Computed values

reaction Al(CH3)3* → Al(CH3)2* + CH3* on Rh(211) precovered with 1.7 hfac per nm², 1.78 nm² cell, hfac: hexafluoroacetylacetonate by RPBE//rev-vdW-DF2 (remark: the layer rearranges into a higher form than its reference, and a lower one may exist; an adsorbed state may be short-lived; it may split as it lands; the layer has a lower arrangement that the search missed; the search may have missed a lower arrangement of the layer; the reactant is unbound in this method, so this means little) => transition-state energy relative to the adsorbed reactant 0.41 eV
reaction MoCp2Cl2* → Mo(cyclo[CCHCHCHCH])CpCl2* + H* on Mo(110) precovered with 3.4 C2H5 per nm², simulation cell of 1.75 nm² in the surface plane by r²SCAN+rVV10//rev-vdW-DF2 (remark: the same calculation in rev-vdW-DF2 missed its lab check on clean surfaces' barriers; an adsorbed state may be short-lived; it may split as it lands; further bonds break past the saddle) => transition-state energy relative to the adsorbed reactant 0.18 eV
HCOOH* → HCO* + OH* on C2H5-precovered Ru(10-15) (5.9 C2H5/nm²), simulation cell of 1.35 nm² in the surface plane by optB88-vdW//rev-vdW-DF2 (remark: the same calculation in rev-vdW-DF2 missed its lab check on clean surfaces' barriers; the layer rearranges into a higher form than its reference, and a lower one may exist; the layer has a lower arrangement that the search missed; the barrier may be too high, as the path starts above the reactants' lowest state; the search may have missed a lower arrangement of the layer) => transition-state energy relative to the adsorbed reactant 0.55 eV
reaction Ir(MeCp)(cod)* → Ir(cyclo[CCH2CH2CHCHCH2CH2CH])(MeCp)* + H* on Ir(111) precovered with 5.6 CO per nm², 1.61 nm² cell, cod: 1,5-cyclooctadiene by rev-vdW-DF2 (remark: this method missed its lab check on clean surfaces' barriers) => transition-state energy relative to the adsorbed reactant 0.65 eV